{"compound": "interstitial O at the asymmetric 53° (12 -10 -2 3)/(-4 -6 10 13) grain boundary in hcp Ru", "system": "MLFF-screened site, rank 3 out of 161 counting from the most stable, areal solute concentration 0.77 atoms/nm²", "method": "DFT-r2SCAN", "minimum O-Ru distance [Å]": 2.05, "Bader charge on the oxygen solute [e]": -1.01, "Voronoi volume of the O solute [Å^3]": 11.5}